Calculations on a wurtzite AlN(0001) capacitor with Ru(0001) electrodes under short-circuit boundary conditions (8 cation planes thick, hcp Ru strained to fit the film, abrupt single-domain model, with 1 N added for each outermost cation at its top interface, polarized away from the top interface) with LDA on r²SCAN+rVV10 geometries (remark: not checked against measurements; sensitive to the k-mesh in the reference capacitor) yield a shift of the top interface's electron barrier from the stoichiometric interface's of 0.25 eV.
Calculations on an H-decorated N dangling bond with two Si neighbours near the interface of Si3N4 on the polar surfaces of GaN (4.6 Å into the amorphous Si3N4 from interface 2, the N face, (000-1), of GaN against Si3N4) with HISS (remark: one site in one model; a lower structure may be missing; not checked against measurements) yield a binding energy (positive if bound) relative to a free H atom (Fermi level at mid-gap of GaN) of 4.51 eV and a binding energy (positive if bound) relative to a free H atom (Fermi level at the CBM of GaN) of 2.49 eV.
Calculations on the lutetium-lutetium pair (Lu_Hf–Lu_Hf) in monoclinic hafnium(IV) oxide (net spin 1 μB at charge -1 and 0 μB at charge -2, in a metastable form at charge -1) with DD-r²SCAN + one-dimensional multiphonon theory with HSE06 coupling (remark: one charge is never the lowest (negative U); the pair isn't bound at some charges; the carrier changes its orbital on the way; the host also self-traps holes; from an extrapolated curve; near or past the s-wave limit, so it only shows fast capture; such values missed their lab check badly, and real capture can be far faster) yield a direct multiphonon capture cross-section at 300 K (hole capture at charge -2) of 6.7e-12 cm².
With rev-vdW-DF2 on r²SCAN+rVV10 geometries, we obtain for one He atom in a-GeSe (at one cell's bottleneck, in a ring of 11 Ge and 8 Se atoms, centred 2.29 Å from the nearest atom of the undisturbed glass, closest contact He to Ge 2.53 Å) (remark: not checked against measurements; a learned potential made the glass) a barrier to permeation (highest point of the easiest path through the glass, relative to the free gas) of 0.76 eV and a barrier to diffusion (highest point of the easiest path through the glass, relative to the lowest site) of 0.67 eV.
With rev-vdW-DF2, we obtain for HCl/Si-terminated TaSi2(10-12) with an Cl precoverage of 9.2 nm⁻² (1.53 nm² cell) (remark: the surface itself rearranges; the layer has a lower arrangement that the search missed; may include a further rebuilding of the surface; the layer is metastable) a Cl-H bond length within the adsorbate of 1.30 Å.
With r²SCAN+rVV10, we obtain for the reaction GeCl3* + H* → GeCl2* + HCl(g) (elimination from an adsorbed fragment; the group's Cl leaves with the other site's H) at neighbouring atoms of two dimers in one row (Ge-GeCl3 and Ge-H) on otherwise hydrogen-terminated Ge(001) 2x1 surface (2.56 nm² cell) (remark: not checked against measurements; the path's product lies well above the lowest) a reverse barrier (from the adsorbed products) of 0.09 eV.
Calculations on the reaction Al(CH3CH(CH2)CH3)Cl* → Al(CH3CH(CH2)CH3)* + Cl* on Al-terminated NiAl(100) with optB88-vdW//rev-vdW-DF2 (remark: the same calculation in rev-vdW-DF2 missed its lab check) yield an activation barrier from the adsorbed reactant of 0.08 eV.
Calculations on the elementary step AlClF* + * → AlF* + Cl* on Ni2Al3(10-11) with Al termination with rev-vdW-DF2 yield a Al-Cl distance in the transition state (breaking bond) of 3.13 Å, a magnitude of the transition state's imaginary frequency (rigid slab) of 25 cm-1 and a zero-point correction to the forward barrier of -0.01 eV.
With rev-vdW-DF2//r²SCAN+rVV10, we obtain for NO on rutile TiO2(110) with a chlorinated surface of 2.6 terminal and 2.6 bridging Cl per nm² (coverage 0.87 per nm², intact) (remark: not checked against measurements; depends on the slab's thickness) an adsorption energy (negative if bound) of -0.50 eV.
Calculations on the reaction Ru(Me-amd)2(CO)2* → Ru(CH3NC(CH3)NCH2)(Me-amd)(CO)2* + H* on Ru(0001) precovered with 3.8 NH per nm² (1.59 nm² cell, Me-amd: N,N'-dimethylacetamidinate) with harmonic transition-state theory on RPBE//rev-vdW-DF2 (remark: may be too fast, as any rise to the separated fragments isn't counted; the reactant is unbound in this method, so this means little) yield a log10 of the forward rate constant in s⁻¹ (200 °C) of 8.0, a log10 of the forward rate constant in s⁻¹ (300 °C) of 8.9 and a log10 of the forward rate constant in s⁻¹ (400 °C) of 9.5.
Calculations on an O vacancy (charge +1; the missing O was bonded to 2 Ga and 1 Zn; nearest metals Ga at 1.9 Å, Zn at 2.3 Å, Ga at 2.4 Å, Zn at 3.1 Å and Ga at 3.5 Å) in amorphous multicomponent oxide with In, Ga and Zn cations in a mole ratio of 1:1:2 with HSE06 (remark: not checked against measurements; a learned potential made the glass) yield an energy relative to the mean of the two neighbouring charge states (positive if this form is never stable) of 0.09 eV.
Calculations on Hf0.5Zr0.5O2 in the tetragonal P42/nmc structure with Pr replacing 18.8% of the cations, charge-balanced by vacancies on 4.69% of the O sites (stress-free, one quasi-random Hf13Zr13Pr6O61 cell) with r²SCAN+rVV10 (remark: the tetragonal cell is distorted, and is tetragonal only on average; nearer to cubic than to tetragonal) yield an effective coordination number of Pr of 7.4, a mean bond length of Pr of 2.418 Å, an effective coordination number of Hf of 6.6, a mean bond length of Hf of 2.129 Å, an effective coordination number of Zr of 6.5 and a mean bond length of Zr of 2.153 Å.